Q: What does harmonic transition-state theory on RPBE//rev-vdW-DF2 give for the reaction SiI* + H* → HI* + Si* on Si-terminated tetragonal MoSi2(112) precovered with 7.3 Si per nm² (1.24 nm² cell) (remark: an adsorbed state may be short-lived; the surface itself rearranges; the layer rearranges into a lower form than its reference; the search may have missed a lower arrangement of the layer; only an estimate, as no saddle converged)?
A: The log10 of the backward rate constant in s⁻¹ (300 °C, per site at unit coverages) is -0.5.